AlRh4Sc3 (P4/mmm), spin-orbit: if heavy | anisotropic Eliashberg theory in r2SCAN | anisotropic Eliashberg Tc (r2SCAN, with any spin-orbit correction): 0.0 K
Al3Ca (P63/mmc), spin-orbit: if heavy | anisotropic Eliashberg theory in r2SCAN | anisotropic Eliashberg Tc (r2SCAN, with any spin-orbit correction): 1.8 K